r2SCAN+rVV10 run on Cu2O(100) with bridging OH at an areal density of 5.6/nm², standing in for copper's native oxide, reaction O-H* + HfCl4 → O-HfCl3* + HCl at a full inhibitor layer of (dimethylamino)trimethylsilane (bound by SiMe3(NMe2) + H* → SiC3H9* + C2H7N; 2.8 per nm²), less one molecule per cell,, 1.43 nm² cell finished: reacting H-Cl distance at the transition state = 1.36 Å, reacting Hf-O distance at the transition state = 2.02 Å, reacting O-H distance at the transition state = 1.63 Å, reacting Hf-Cl distance at the transition state = 2.71 Å
DD-PBE0 on HSE06 geometries run on aluminum nitride (AlN), aluminum on the nitrogen site, charge +1, spin 3/2, about C3v symmetry, nucleus: Al with 4 N at 1.87 to 1.90 Å, 4.91 Å from the atom with the most spin, mean of 6 alike finished: Voronoi spin population of the atom = 0.007 electrons
HSE06 run on 3C-silicon carbide (No. 216), vacancy–nitrogen defect pair (Vac(Si)–N(Si)), in the lowest form on its migration path (remark: a rival form or path lies close; not checked against measurements) finished: minimum eigenvalue of the elastic dipole tensor P(q = -1), electron chemical potential at the VBM (positive for a defect that expands the host) = -20.8 eV, intermediate principal value of the force dipole tensor (elastic dipole, positive for dilation of the crystal) in the -1 charge state, E_F at the valence band top = -19.0 eV, most positive principal value of the elastic dipole tensor for charge state -1, Fermi level pinned at the VBM (positive for an expansive defect) = -4.7 eV
PBEsol on r2SCAN+rVV10 geometries run on perovskite phase of SrTiO3, (001) film at +1% biaxial strain, space group Ima2, pseudocubic axes a ≤ b (remark: not checked against measurements) finished: average Born effective charge of O along the a axis = -3.07 e, average Z*_bb(O) = -3.07 e, average Born effective charge of O along the c axis = -3.24 e
LAK on r2SCAN geometries run on amorphous InGaZnO_x (In/Ga/Zn molar ratio 5/1/3), O atom (bonded to 3 In and 1 Zn; 2.56 Å from the defect) at an O vacancy (charge +2; the missing O was bonded to 3 In and 1 Ga; nearest metals In at 2.3 Å, In at 2.3 Å, Ga at 2.5 Å, In at 2.6 Å and In at 3.4 Å) (remark: such values missed their lab check; a learned potential made the glass) finished: C_Q (e²qQ/h) of ¹⁷O = 3.52 MHz
r²SCAN run on N on O's site in amorphous In-Ga-Zn oxide (In:Ga:Zn = 1:1:2), at an O site originally bonded to Ga at 1.80 Å, Ga at 1.88 Å, Zn at 1.96 Å, Fermi level at the conduction band minimum, against ½N2 and ½O2 (remark: a learned potential made the glass; not checked against measurements, and a related check on crystals missed; a single hole may be bound too weakly; one site in one model) finished: energy of formation for charge state 0 = 4.22 eV
HSE06 + Boltzmann transport with a constant mean free path run on BaMg2Pb2 (No. 129), r2SCAN structure (remark: not checked against measurements) finished: orbital contribution to the transverse MR ratio (3-axis avg., B·λ = 100 T·nm) = 2.4 %, orbital contribution to the transverse MR ratio (3-axis avg., B·λ = 1000 T·nm) = 110 %, longitudinal orbital magnetoresistance Δρ/ρ at Bℓ = 100 T nm, averaged over three axes = 1.4 %, longitudinal orbital magnetoresistance Δρ/ρ at Bℓ = 1000 T nm, averaged over three axes = 23 %
LDA on r2SCAN+rVV10 geometries run on a free-standing (110) film of 8 cation layers cut from monoclinic (P21/c) Hf0.5Zr0.5O2, Hf and Zr in alternate planes, with 3 H2O taken up on each face per 38 Å² cell (remark: not checked against measurements) finished: total energy referenced to the bulk monoclinic (P21/c) crystal and isolated H2O molecules at T = 0 K = -192.6 meV per cation, E(parent bulk) − E(monoclinic P21/c bulk) = 0.3 meV per cation
ωB97M-V/C-PCM//B3LYP-D4 run on the aqueous cleavage of the Sn-O bond of Sn(OH)3-OSi(OH)3 (a cluster model of a silicate of Sn) by F⁻, 3 further explicit waters, etchant at 1 mol/L, a path on which the metal first binds the new group (remark: this method missed its lab check; includes the metal's uptake of water; the metal may hold too few waters; forms with a further bridge, which can be much lower, were left out) finished: Gibbs free energy change from the separated reactants to the product complex at 25 °C = -59.7 kJ mol⁻¹
binary-encounter-Bethe (BEB) theory on Hartree-Fock orbitals with an ωB97M-V threshold run on gaseous Al(OEt)3, name: triethoxoaluminium (remark: not checked against measurements) finished: electron collisional ionisation rate coefficient in a Maxwellian plasma with kT_e = 2 eV = 3.1e-16 m³/s, electron collisional ionisation rate coefficient in a Maxwellian plasma with kT_e = 3 eV = 3e-15 m³/s, electron collisional ionisation rate coefficient in a Maxwellian plasma with kT_e = 5 eV = 2.3e-14 m³/s, electron collisional ionisation rate coefficient in a Maxwellian plasma with kT_e = 10 eV = 1.4e-13 m³/s
PBEsol ΔSCF on r2SCAN+rVV10 geometries run on clean (111) surface of copper, surface Cu atom (bonded to 9 Cu, and to S of the adsorbate; level with the adsorbate-free surface's top heavy atom) beside intact adsorbed SO2, coverage 1.14 per nm² finished: E_B(Cu 2p3/2) (E_F = 0, calibrated to one experimental line) = 933.00 eV, Cu 2p3/2 CLS relative to the substrate component = 0.19 eV
HSE06//r2SCAN+rVV10 run on rearranged hydroxylated hexagonal La2O3(0001) surface with OH groups, after substitution of F for 7.5 OH per nm², 1.20 nm² cell finished: VBM of the upper half of the slab vs. vacuum = -6.36 eV, LUMO energy of the top half of the slab with respect to the vacuum level = -1.00 eV